| Formula | Symmetry | Case | Theory | Remark | Result |
|---|---|---|---|---|---|
| sapphire (aluminum(III) oxide) | - | Ca_Al–H_i, charge +2, spin 1, about C1 symmetry, nucleus: O with 3 Al at 1.86 to 1.94 Å and 1 Ca at 2.15 Å, 2.15 Å from the atom with the most spin | r2SCAN on HSE06 geometries | - | ¹⁷O nuclear quadrupole coupling e²Qq/h -5.49 MHz; local spin population from Voronoi analysis 0.376 electrons |
| monoclinic hafnium(IV) oxide | P21/c | Sc_Hf–W_Hf, charge 0, spin 1/2, about C1 symmetry, nucleus: O with 1 W at 1.92 Å and 2 Hf at 2.15 to 2.18 Å, 1.92 Å from the atom with the most spin | DD-PBE0 on HSE06 geometries | the sign means little, as η is near 1 | ¹⁷O nuclear quadrupole coupling e²Qq/h -2.47 MHz |